DFT-PBEsol predicts that PdNb6Ta5 in Immm has a ΔHf of -0.06 eV/atom.
vdW-DF2 predicts that Al8RuFe3Ti4 in P-43m has a ΔHf of -0.42 eV/atom.
MS1 predicts that SrZnO2 (strontium zincate) in Cmcm has a ΔHf of -2.14 eV/atom.
PET-MAD-S 1.6 (machine-learned potential) predicts that Cd2MgCaBa2P2As2 in Cm has a ΔHf of -1.02 eV/atom.
r2SCAN+D3(BJ) predicts that Hf2Ta2Te3SSe4 in Cm has a ΔHf of -1.04 eV/atom.
PET-OMat-S (machine-learned potential) predicts that Mo2W3Nb in P4/mmm has a ΔHf of -0.06 eV/atom.
r2SCAN+D3(BJ)-ATM predicts that Zn3MgSe2Te2 in Cm has a ΔHf of -0.76 eV/atom.
DFT-PBEsol predicts that AlAgSSe in Cc has a ΔHf of -0.66 eV/atom.
PET-OMat-S (machine-learned potential) predicts that ZrAgScS4 in Imma has a ΔHf of -1.40 eV/atom.
DFT-PBEsol gives Al6Ni3CuPt6 in I4mm a ΔHf of -0.54 eV/atom.
SevenNet-l3i5 (machine-learned potential) gives Hg2Zn2S3Se in Pm a ΔHf of -0.45 eV/atom.
DFT-HSE06 gives SnGe4C in I-4m2 (remark: doubtful: it includes the strain energy of another functional's geometry) a ΔHf of 0.55 eV/atom.
DFT (LDA) predicts that CrTi2HfC4 in C2/m (remark: doubtful: it includes the strain energy of another functional's geometry) has a ΔHf of -0.65 eV/atom.
DFT-PBEsol predicts that Ru5Co3Ni2 in Amm2 has a ΔHf of 0.14 eV/atom.
DFT-r2SCAN predicts that La4CuO7 in C2/m has a ΔHf of -3.21 eV/atom.
DFT-HSE06 gives Sc5SbTe4 in I4/m (remark: doubtful: it includes the strain energy of another functional's geometry) a ΔHf of -1.24 eV/atom.
DFT-PBEsol gives Al6Zn2Ni in P-62m a ΔHf of -0.15 eV/atom.
r2SCAN+D3(BJ)-ATM gives Y4N3 in R-3m (remark: doubtful: it includes the strain energy of another functional's geometry) a ΔHf of -1.73 eV/atom.
MS-PBEl predicts that Mg2ZnSi in Amm2 (remark: doubtful: it includes the strain energy of another functional's geometry) has a ΔHf of -0.03 eV/atom.
GAM predicts that BaAl2O4 (barium aluminum oxide) in C2 has a ΔHf of -2.59 eV/atom. Experimentally, BaAl2O4 (P63) has a formation enthalpy of -557.88 kcal/mol (298 K).
r2SCAN+D3(BJ) predicts that In4SSeTe4 in Cm has a ΔHf of -0.46 eV/atom.
HSE06+D3(BJ) gives VHfSe4 in P21/m (remark: doubtful: it includes the strain energy of another functional's geometry) a ΔHf of -1.14 eV/atom.
DFT-HSE06 predicts that CuNi2Ru in P4/mmm (remark: doubtful: it includes the strain energy of another functional's geometry) has a ΔHf of 0.20 eV/atom.
DFT-HSE06 gives Cs2HgClBr3 in Immm a ΔHf of -1.45 eV/atom.